First-principles data

r2SCAN run on tetragonal AgAlGeO4 [I-4], at T = 600 K finished: wavenumber below which vibrational modes carry 50% of the heat current = 49 cm^-1, wavenumber below which vibrational modes carry 90% of the heat current = 290 cm^-1
r2SCAN run on cubic Ba2MnReO6 (barium manganese rhenium oxide) [Fm-3m] finished: Mn spin moment magnitude (with SOC) = 4.11 μ_B, Re spin moment magnitude (with SOC) = 0.36 μ_B, net spin magnetisation including spin-orbit coupling = 4.02 μB per formula unit
r2SCAN and r2SCAN+rVV10 run on layered monoclinic GeSe2 finished: highest polar longitudinal optical phonon frequency = 335 cm^-1
r2SCAN run on RbPt(SO4)2 [P-1] finished: max. phonon frequency = 1326 cm^-1, zone-center wavenumber ν_LO of the highest longitudinal mode = 1326 cm^-1